Calculations on the reaction C4H9S* → C4H9* + S* at a full inhibitor layer of butanethiol (bound by BuSH → C4H9S* + ½ H2; 5.9 per nm²) on bare Mo(110) slab (1.54 nm² of surface per supercell) with transition-state theory on r2SCAN+rVV10 (remark: this method missed its lab check on layers' densities and losses; a structure isn't fully relaxed; the loss may only thin the layer; the product can fall back, so it assumes a further step that takes 1 s; the products may lie far above their lowest places) yield a base-10 logarithm of the per-site net rate in s⁻¹ at 150 °C, assuming no competing reactions of -0.2, a base-10 logarithm of the per-site net rate in s⁻¹ at 250 °C, assuming no competing reactions of -0.1, a base-10 logarithm of the per-site net rate in s⁻¹ at 350 °C, assuming no competing reactions of -0.1 and a base-10 logarithm of the per-site net rate in s⁻¹ at 450 °C, assuming no competing reactions of -0.1.